First-principles data

Q: What does r2SCAN+rVV10 give for the band of the umbrella of CH3 bonded to O (3 modes per cell) at the reacting site after the step Hf-O-H* + Ti(OMe)4 → Hf-O-Ti(OMe)3* + MeOH (earlier: HfCl4 binds at O-H and loses Cl as HCl, then H2O replaces the grafted group's Cl with OH, releasing HCl (three times)) on α-cristobalite SiO2(101) with 4.9 single silanols per nm² (1.6 nm² cell) (remark: such values missed their lab check in r2SCAN+rVV10; the product may have lower forms)?
A: The intensity-weighted mean harmonic frequency is 1464 cm^-1 and the vibrational wavenumber in the harmonic approximation with hydrogen exchanged for deuterium is 1102 cm^-1.

Q: What does DFT (PBEsol) give for the band of the symmetric Si-Cl stretch of Cl bonded to Si (mixed with the Hf-O stretch of O bonded to Hf and Si; Si-Si stretch of Si bonded to three Cl and Si; the higher in wavenumber of 2 such; one mode per cell) at the reacting site after the step O-H* + Si2Cl6 → O-Si(SiCl3)Cl2* + HCl (SiCl3 = trichlorosilyl) on hydroxylated m-HfO₂(1̄11) (2.3 terminal OH and 2.3 μ-OH per nm²) (1.3 nm² cell) (remark: such values missed their lab check in r2SCAN+rVV10; the product may have lower forms)?
A: The harmonic frequency is 514 cm^-1.